Computed values

Within revPBE+D3(BJ), the (110) surface of AgSe (F-43m) (19.0 Å film) (remark: doubtful: it includes the strain energy of another functional's geometry) is found to have a surface energy σ of 0.6 J/m².

Within PET-MAD-S 1.6 (machine-learned potential), the (10-10) surface plane of TaNbC2 (tantalum niobium carbide) (R-3m) (slab thickness = 5.5 Å) is found to have a surface energy σ of 3.5 J/m².

The (10-10) surface plane of C1 Hf1 N2 Zr2 (P-3m1) (slab thickness = 5.6 Å) was studied in DFT-PBE (remark: doubtful: it includes the strain energy of another functional's geometry), where its surface energy σ equals 2.7 J/m².

Within DFT-PBEsol, the (010) surface plane of Ge1 Ni1 Pt1 Si1 (Pmc21) (slab thickness = 11.8 Å) is found to have a surface energy σ of 2.0 J/m².